Calculated properties

| Formula | Space group | Theory | Remark | ΔE_f [eV per atom] |
|---|---|---|---|---|
| Li4Zn4AsP3 | P-43m | DFT (r2SCAN) | doubtful: it includes the strain energy of another functional's geometry | -0.6 |